Crystal	System	Method	Remark	Result
Al–Cl bond cleavage (Al(N(CH3)2)3Cl* → Al(N(CH3)2)3* + Cl*) on the Al/Ru termination of RuAl(110)	-	r²SCAN+rVV10//rev-vdW-DF2	the same calculation in rev-vdW-DF2 missed its lab check; the slab's lower magnetic state isn't used	forward activation barrier from the adsorbed reactant 0.52 eV
cyclo[CCCH2CHCHCHCHCH]* dissociating to cyclo[CCCH2CCHCHCHCH]* + H* on the θ-phase CuAl2(101) surface with Al/Cu termination	-	r²SCAN+rVV10//rev-vdW-DF2	the same calculation in rev-vdW-DF2 missed its lab check	forward activation barrier from the adsorbed reactant 1.75 eV
the reaction cyclo[C(CH3)(SiH2)CHCHCHCH]* → cyclo[C(CH3)(SiH)CHCHCHCH]* + H* on Si-terminated HfSi(210) (axes b < c < a)	-	RPBE//rev-vdW-DF2	-	forward activation barrier from the adsorbed reactant 0.09 eV
the reaction SiH3CH3* → CH3* + SiH3* on Si-terminated Mo5Si3(110)	-	rev-vdW-DF2	this method missed its lab check; it probably has a faster way to split	forward activation barrier from the adsorbed reactant 1.77 eV; TS energy vs. gas-phase reactant 0.52 eV
the reaction Mo(NH3)Cp2* → MoCp2* + NH3* on Mo/N-terminated β-Mo2N(001)	-	optB88-vdW//rev-vdW-DF2	the same calculation in rev-vdW-DF2 missed its lab check; an adsorbate's ring lies on the surface, and has nearly left its metal; the barrier may be far too high, as the path may not begin at the reactant's lowest pose	forward activation barrier from the adsorbed reactant 0.47 eV
reaction Al(N(CH3)2)2(iPr-amd)* → Al(N(CH3)2)2* + iPr-amd* on Al/Cu-terminated η2-CuAl(001) (axes b < c < a)	iPr-amd: N,N'-diisopropylacetamidinate	r²SCAN+rVV10//rev-vdW-DF2	the same calculation in rev-vdW-DF2 missed its lab check; DFT didn't follow the whole path	forward activation barrier from the adsorbed reactant 1.43 eV; TS energy vs. gas-phase reactant -1.42 eV
reaction Mo(CH2CHCH2)Cp(CO)2* → Mo(CH2CCH2)Cp(CO)2* + H* on Mo(321)	-	rev-vdW-DF2	this method missed its lab check; an adsorbate's ring lies on the surface, and has nearly left its metal; the barrier may be too low, as DFT didn't follow the whole path; the barrier may be far too high, as the path may not begin at the reactant's lowest pose	forward activation barrier from the adsorbed reactant 0.78 eV
reaction Ir(MeCp)(chd)* → Ir(MeCp)* + chd* on Ir(211) precovered with 7.7 NH per nm²	1.82 nm² cell, chd: 1,3-cyclohexadiene	RPBE//rev-vdW-DF2	an adsorbate's ring lies on the surface, and has nearly left its metal; the barrier may be far too high, as the path may not begin at the reactant's lowest pose; a lower path may have been missed; DFT didn't follow the whole path; the reactant is unbound in this method, so this means little	forward activation barrier from the adsorbed reactant 1.86 eV
the reaction SiH3CH3* → CH3* + SiH3* on Si-terminated tetragonal WSi2(112) precovered with 14.5 Si per nm²	1.24 nm² cell	RPBE//rev-vdW-DF2	the surface itself rearranges; the layer rearranges into a lower form than its reference; an adsorbed state may be short-lived; the search may have missed a lower arrangement of the layer	forward activation barrier from the adsorbed reactant 1.97 eV
the reaction Ta(CH3)(NH)Cl* → Ta(CH3)(NH)* + Cl* on N-terminated ε-TaN(10-11)	-	r²SCAN+rVV10//rev-vdW-DF2	the same calculation in rev-vdW-DF2 missed its lab check; an earlier saddle may be higher	forward activation barrier from the adsorbed reactant 1.00 eV
Hf(N(CH3)2)3(NH3)* → Hf(N(CH3)2)3* + NH3* on Hf/N-terminated HfN(100)	-	r²SCAN+rVV10//rev-vdW-DF2	the same calculation in rev-vdW-DF2 missed its lab check; the barrier may be too low, as DFT didn't follow the whole path	forward activation barrier from the adsorbed reactant 0.93 eV
elementary step Al(C2H5)(dmap)(ads) → Al(C2H5)(ads) + dmap(ads) on Ni2Al3(10-11) with Al termination	dmap: 1-dimethylamino-2-propoxide	optB88-vdW//rev-vdW-DF2	the same calculation in rev-vdW-DF2 missed its lab check; DFT didn't follow the whole path	forward activation barrier from the adsorbed reactant 0.82 eV
splitting of chemisorbed Al(C2H5)F into adsorbed Al(C2H5) and a fluorine adatom on Al-terminated NiAl(100)	-	rev-vdW-DF2	this method missed its lab check	forward activation barrier from the adsorbed reactant 0.38 eV
elementary step SiH3N(CH3)2* ⟶ N(CH3)2* + SiH3* on Mo3Si(110) (Si termination) precovered with 3.7 PF3/nm²	1.35 nm² cell	rev-vdW-DF2	this method missed its lab check on clean surfaces' barriers; the layer rearranges into a higher form than its reference, and a lower one may exist	forward activation barrier from the adsorbed reactant 1.41 eV
reaction Ti(N(CH3)2)2Cl2* → Ti(N(CH3)2)2Cl* + Cl* on Si-terminated C54-TiSi2(111) precovered with 3.7 N(CH3)2 per nm²	1.36 nm² cell	optB88-vdW//rev-vdW-DF2	the same calculation in rev-vdW-DF2 missed its lab check on clean surfaces' barriers; the saddle has no imaginary mode on a rigid slab; the surface itself rearranges; the layer rearranges into a higher form than its reference, and a lower one may exist	forward activation barrier from the adsorbed reactant 1.83 eV; TS energy vs. gas-phase reactant 1.15 eV
the reaction Pt(CO)2* → Pt(CO)* + CO* on Pt(111)	-	rev-vdW-DF2	this method missed its lab check	forward activation barrier from the adsorbed reactant 0.16 eV